crystal; symmetry; functional; heat of formation [eV per atom]
Mg3PCl3; #6; GGA-PBEsol; -1.33